1. BiNaSr (space group P6₃/mmc): mBJ calculated mBJ band gap 0.00 eV